[r2SCAN meta-GGA] Al11Os2W2 (No. 2): volume = 15.1 Å³ per atom
[r2SCAN meta-GGA] Li3Sn (Fm-3m): volume = 17.7 Å³ per atom